Simulation summary

At the r2SCAN level, an O atom (bonded to 2 Ga and 2 Zn; 2.39 Å from the defect) at an O vacancy holding one H (charge +1; as H on metal; the missing O was bonded to 1 In, 1 Ga and 1 Zn; nearest metals Ga at 1.8 Å, In at 2.1 Å, Zn at 2.5 Å, Ga at 2.8 Å and Zn at 3.4 Å) in amorphous In-Ga-Zn-O (In:Ga:Zn = 1:2:1) (remark: such values missed their lab check; a learned potential made the glass) shows a ¹⁷O QCC (C_Q) of -3.19 MHz and a η (EFG) of 0.35. According to rev-vdW-DF2, atomic zinc adsorbed as a layer on Cu(111) (0.9 nm² surface supercell) (remark: not checked against measurements; lies above a mixture of thinner and denser layers in rev-vdW-DF2) has an average chemisorption or physisorption energy per adsorbate at 4.4 per nm², negative if bound of -1.22 eV, an average chemisorption or physisorption energy per adsorbate at 6.7 per nm², negative if bound of -1.24 eV, an average chemisorption or physisorption energy per adsorbate at 8.9 per nm², negative if bound of -1.28 eV, an average chemisorption or physisorption energy per adsorbate at 11.1 per nm², negative if bound of -1.31 eV, an average chemisorption or physisorption energy per adsorbate at 13.3 per nm², negative if bound of -1.34 eV and an average chemisorption or physisorption energy per adsorbate at 15.5 per nm², negative if bound of -1.37 eV. According to PBEsol ΔSCF on HSE06 geometries, an As atom (bonded to 1 As at 2.55 Å, 1 Ga at 2.59 Å and 1 In at 2.76 Å; 0.0 Å from the defect's centre; 0.9 Å into the In0.5Ga0.5As from the interface) at an As dangling bond (backed by one Al, one Ga and one In) (charge +1; 0.9 Å into the In0.5Ga0.5As from the interface) in a stack of Al2O3 on As-terminated In0.5Ga0.5As(001) (remark: atoms' shifts narrowly missed their lab check; one small model of the interface; the alloy is an ordered stand-in; atoms move off their sites; the defect has rebonded away from its first site) has an As 3d XPS chemical shift relative to the average binding energy inside defect-free In<sub>0.5</sub>Ga<sub>0.5</sub>As of 0.62 eV, an As 3d initial-state shift with respect to the average binding energy in the interior of the In<sub>0.5</sub>Ga<sub>0.5</sub>As without the defect of 0.75 eV and a screening part of ΔBE(As 3d) vs. avg. BE inside defect-free In<sub>0.5</sub>Ga<sub>0.5</sub>As of -0.13 eV. According to HSE06 on r2SCAN geometries, an O atom (bonded to 4 In; 2.79 Å from the defect) at an O vacancy (charge 0; the missing O was bonded to 3 In and 1 Ga; nearest metals In at 2.1 Å, In at 2.1 Å, Ga at 2.2 Å, In at 2.4 Å and In at 2.6 Å) in amorphous In-Ga-Zn-O (In:Ga:Zn = 3:1:1) (remark: such values missed their lab check; a learned potential made the glass; it may ionize in a larger cell) has a ¹⁷O QCC (C_Q) of 2.49 MHz. At the LAK on r2SCAN geometries level, an O atom (bonded to 2 In and 2 Ga; 3.54 Å from the defect) at an O vacancy holding one H (charge -1; as H on metal; the missing O was bonded to 3 In and 1 Ga; nearest metals In at 2.0 Å, Ga at 2.1 Å, In at 2.2 Å, In at 2.4 Å and Ga at 3.2 Å) in amorphous In-Ga oxide (In:Ga = 1:1) (remark: such values missed their lab check; a learned potential made the glass; it may ionize in a larger cell; metals trap two of the electrons, and in HSE06 such forms are almost never as stable as charge +1) shows a ¹⁷O QCC (C_Q) of 3.39 MHz. According to HSE06 on r2SCAN geometries, the metal with the most spin at an O vacancy holding one H (charge 0; with one electron trapped on metals) in amorphous In-Ga-Zn-O (In:Ga:Zn = 1:3:6) (remark: not checked against measurements; a learned potential made the glass; this method's Ga and In couplings were 30 to 70% too small in two measured radicals; the isotropic part lacks core polarization; such forms are almost never the stable ones; some sites may ionize in a larger cell) has an isotropic ⁶⁹Ga hyperfine coupling (mean over 9 sites where that is Ga) of 1858 MHz, an isotropic ⁶⁹Ga hyperfine coupling (lowest of 9 sites where that is Ga) of 1046 MHz, an isotropic ⁶⁹Ga hyperfine coupling (highest of 9 sites where that is Ga) of 2693 MHz and a scatter (1σ) of the isotropic ⁶⁹Ga hyperfine coupling (over 9 sites where that is Ga) of 692 MHz. At the ωB97M-V//r2SCAN+rVV10 level, the ligand transfer O* + SiF4 → O-SiF3* + F*, which hands F to a top Hf atom (originally bonded to 5 O) on bare amorphous HfO2 (1.19 nm² cell) (remark: not checked against measurements; one patch of a glass that a learned potential made) shows a ΔE from the separated reactants to the product of -2.61 eV and a ΔE<sub>rxn</sub> (separated reactants → product, most favourable site found) of -3.07 eV. At the r2SCAN+rVV10 level, the reaction MoOF4 → MoOF3* + F* at a full inhibitor layer of bis(dimethylamino)dimethylsilane (bound by SiMe2(NMe2)2 → SiC6H17N2* + ½ H2; 2.0 per nm²), less one molecule per cell, on bare Mo(110) slab (1.54 nm² surface unit cell) shows an atoms-in-molecules (AIM) charge of the reacting F atom at the transition state of -0.75 e. According to r2SCAN+rVV10, rock-salt MgO ((111) film clamped to the lattice of TiN, space group R-3m) (remark: not checked against measurements; functionals give different space groups) has a deformation energy vs. the unstressed lattice of 3.9 meV per formula unit, an average in-plane stress σ<sub>avg</sub> (> 0 for tension) of 3.7 GPa and an ε<sub>biaxial</sub> (positive in tension) of 0.89 %. At the r2SCAN level, an extra Sb atom in amorphous InGaZnO4 (charge +5, Fermi level at mid-gap, mean over cells' lowest sites) (remark: not checked against measurements; a learned potential made the glass) shows a heat of solution relative to bulk Sb of -1.64 eV and a solution energy relative to a free antimony atom of -4.18 eV. According to PBEsol, antipolar o-HfO<sub>2</sub> (Pbca) with Ce substituted at 25% of the cation sites (stress-free, Hf<sub>24</sub>Ce<sub>8</sub>O<sub>64</sub> SQS supercell, one configuration) (remark: not checked against measurements) has a relative energy (polar Pca2_1 phase = 0) of 0.0 meV per formula unit. At the LAK + Boltzmann transport with a constant relaxation time level, Pt3Al (P4/mbm) (r2SCAN structure) (remark: the same calculation in r2SCAN missed its lab check on Hall coefficients for a constant mean free path; the mean Hall coefficient's sign depends on the scattering that is assumed) shows a low-field ordinary Hall constant at 295 K for a field applied along the a direction (positive if hole-like) of 1.23 ×10⁻¹⁰ m³/C, a low-field ordinary R<sub>H</sub> (295 K, H ∥ c) of 3.18 ×10⁻¹⁰ m³/C and an ordinary Hall coefficient R<sub>0</sub> in the weak-field limit at 295 K, averaged over directions (negative for electron-like carriers) of 1.88 ×10⁻¹⁰ m³/C. According to transition-state theory on r2SCAN+rVV10, the reaction [C4H9S]* + Hf(NMe2)4 → NMe2* + [C4H9S]Hf(NMe2)3 (Hf(NMe2)4 = tetrakis(dimethylamido)hafnium) at a full inhibitor layer of butanethiol (bound by BuSH → C4H9S* + ½ H2; 5.6 per nm²), less one molecule per cell, on clean (100)-oriented TiN surface (in-plane cell area 1.78 nm², pressure of the gas 10 Pa) (remark: not checked against measurements; from a constrained structure, not a true saddle; its electronic state is in doubt; the final products' energy is unknown; the reference layer relaxed to a lower form; with estimated vibrations) has a log10 of the net turnover frequency in s⁻¹ at 150 °C, neglecting competing reactions of -37.7, a log10 of the net turnover frequency in s⁻¹ at 250 °C, neglecting competing reactions of -31.9 and a log10 of the net turnover frequency in s⁻¹ at 350 °C, neglecting competing reactions of -28.0. According to harmonic transition-state theory on r2SCAN+rVV10//rev-vdW-DF2, the reaction Mo(NH2)Cl* → Mo(HCl)(NH)* on Mo/N-terminated β-Mo2N(001) (remark: the same calculation in rev-vdW-DF2 missed its lab check on barriers; the program warned about an electronic state) has a log10 k<sub>fwd</sub> (s⁻¹) at 200 °C of -14.0, a log10 k<sub>fwd</sub> (s⁻¹) at 300 °C of -9.1 and a log10 k<sub>fwd</sub> (s⁻¹) at 400 °C of -5.6. At the HSE06-D3(BJ)//r2SCAN+rVV10 level, the reaction La* + 3 F* + 3 Hacac(g) → La vacancy + La(acac)3(g) + 3 HF(g) at a top La atom (originally bonded to 9 F) on LaF<sub>3</sub>(0001) facet (surface unit cell of 1.33 nm²) (remark: r2SCAN+rVV10 missed its lab check on which materials etch) shows an overall reaction energy, normalized per atom removed of 5.06 eV. According to rev-vdW-DF2, Al(C<sub>2</sub>H<sub>5</sub>)<sub>3</sub>F adsorbed on the Al/Rh-terminated RhAl(110) surface (remark: a bond is so stretched that an adsorbate may be little more than its pieces) has a d<sub>min</sub>(Al–Rh), adsorbate Al to surface Rh of 2.51 Å, a shortest aluminum-aluminum bond from adsorbate to surface of 2.83 Å, a d<sub>min</sub>(C–Rh), adsorbate C to surface Rh of 2.30 Å, a d<sub>min</sub>(F–Al), adsorbate F to surface Al of 1.91 Å, a longest C-C bond length in the adsorbate of 1.54 Å and a longest aluminum-carbon bond length in the adsorbate of 2.47 Å. At the LAK level, Pt<sub>3</sub>Ca<sub>5</sub> (I4/mcm) (cell and coordinates from the r²SCAN meta-GGA) shows a product of bulk resistivity and electron mean free path for current along a, with constant mean free path of 39.4 ×10⁻¹⁶ Ω m², a ρ₀λ product along c (constant mean free path approximation) of 27.0 ×10⁻¹⁶ Ω m² and a ρλ product (constant mean free path, from the direction-averaged conductivity) of 34.2 ×10⁻¹⁶ Ω m². According to r2SCAN+rVV10, the etch step (*O)3SiH + HF(g) + H2O(g) → (*O)2SiHF + *OH + H2O(g) (HF breaking the Si-O back bond, with H2O as the proton's relay) on low-cristobalite SiO<sub>2</sub>(101) carrying 4.9 single silanol (≡Si–OH) sites per nm² (1.63 nm² supercell) has a pre-reaction highest occupied energy level of the slab with respect to vacuum of -8.08 eV, a slab LUMO energy vs. vacuum before the reaction step of -1.38 eV and a change in outward dipole moment per cell from the initial surface to the transition state of 0.17 e Å. At the r2SCAN level, La on Al's site next to interstitial H in α-Al2O3 (R-3c) (charge -1, C1 symmetry, local vibrational mode: the highest of 3) shows a vibrational frequency in the harmonic approximation of 1970 cm⁻¹, a vibrational wavenumber in the harmonic approximation using a cell with 80 sites and a single k point of 2032 cm⁻¹ and a harmonic wavenumber with deuterium substituted for the hydrogen atom of the defect of 1414 cm⁻¹. At the LC-ωPBE-D3(BJ)/SMD//B3LYP-D4 level, the oxidative reaction of CH3C(O)OOH with the Si–Si linkage of the silicon model cluster SiF<sub>3</sub>–Si(SiH<sub>3</sub>)<sub>3</sub> in aqueous medium (stepwise oxidation mechanism, 3 additional explicit waters, etchant concentration 1 mol/L) (remark: this method missed its lab check) shows a Gibbs free energy of the reactant complex relative to the separated reactants at 25 °C of 26.2 kJ/mol, a ΔG at 25 °C from the separated reactants to the first transition state (Si–O bond formation with hydrogen transfer) of 33.8 kJ/mol, a Gibbs energy of the addition intermediate at 25 °C measured from the isolated reactants of 24.7 kJ/mol, a ΔG(TS2) vs. separated reactants (Si–O formation, Si–Si and O–O scission, H transfer, 25 °C) of 66.2 kJ/mol and a Gibbs free energy of the product complex relative to the separated reactants at 25 °C of -480.9 kJ/mol. At the r2SCAN level, interstitial C in β-Si3N4 (P63/m) (net spin 2 μB at charge 0 and 1 μB at charge -1) (remark: the carrier changes its orbital on the way; such barriers missed their lab check, and real ones can be far lower) shows a ΔE<sub>b</sub> for h⁺ capture (Marcus), initial charge state -1 of 0.04 eV. According to r2SCAN-D4//ωB97X-D3(BJ), the gas-phase ion-pair formation e⁻ + WCpH2 → WH2⁺ (rearranged) + Cp⁻ + e⁻ (remark: not checked against measurements; a ground state's spin is unsure) has a thermochemical threshold at 0 K of 10.76 eV. According to B2GP-PLYP-D3(BJ)//ωB97X-D3(BJ), the H⁻ + CF<sub>3</sub>CCF<sub>2</sub> channel in DEA to gaseous CF<sub>3</sub>CH=CF<sub>2</sub> (parent molecule: 1,1,3,3,3-pentafluoropropene) (remark: not checked against measurements) has a thermochemical threshold at 0 K of 4.51 eV. According to rev-vdW-DF2 on r2SCAN+rVV10 geometries, one Rh atom on free-standing pristine monolayer 1T-TiS2 (remark: not checked against measurements) has a through-plane migration barrier across the sheet from the landing site of 1.67 eV.